Computed values

| crystal | symmetry | case | theory | remark | result |
|---|---|---|---|---|---|
| AgIn(SO4)2 | C2/m | silver-on-indium antisite | hybrid DFT (HSE06) | further charges may be stable | (-1/-2) charge transition level above the VBM 1.83 eV; (-1/-2) charge transition level below the CBM 2.48 eV |
| cubic scandium oxide | - | scandium monovacancy adjacent to interstitial hydrogen | PBE0 | - | (0/-2) charge transition level above the VBM 1.88 eV; (-2/-4) charge transition level above the VBM 5.55 eV |
| CaMg3GeN4 | Cm | aluminum substituting for magnesium, 2a site at (0.79, 0, 0.15) | r2SCAN with HSE06 band edges | - | (+1/0) charge transition level above the VBM 2.30 eV; (+1/0) charge transition level below the CBM 0.02 eV |
| 2H-aluminum nitride | - | aluminum–nitrogen divacancy | hybrid DFT (HSE06) | - | (0/-1) charge transition level above the VBM 2.39 eV; (0/-1) charge transition level below the CBM 3.21 eV; (-1/-2) charge transition level above the VBM 2.54 eV; (-1/-2) charge transition level below the CBM 3.06 eV |
| LaBiCu2O2Se2 | P4mm | Se vacancy, site 1a at 0 0 0.48 | hybrid DFT (HSE06) | further charges may be stable | (+2/0) charge transition level above the VBM 0.70 eV; (+2/0) charge transition level below the CBM 0.31 eV |
| CuCdGaS3 | Cm | magnesium substituting for copper | hybrid DFT (HSE06) | - | (+1/0) charge transition level above the VBM 1.39 eV; (+1/0) charge transition level below the CBM 0.02 eV |
| o-hafnium oxide | Pca21 | aluminum substituting for hafnium adjacent to yttrium substituting for hafnium | DFT (r2SCAN) | the host may rearrange around Al_Hf–Y_Hf(+1) | (+1/0) charge transition level above the VBM -0.07 eV |
| hexagonal dysprosium oxide | - | iron substituting for dysprosium | hybrid DFT (HSE06) | 4f levels left out | (+1/0) charge transition level above the VBM 0.33 eV; (+1/0) charge transition level below the CBM 5.42 eV; (0/-1) charge transition level above the VBM 2.53 eV; (0/-1) charge transition level below the CBM 3.22 eV; (-1/-2) charge transition level above the VBM 5.07 eV; (-1/-2) charge transition level below the CBM 0.68 eV |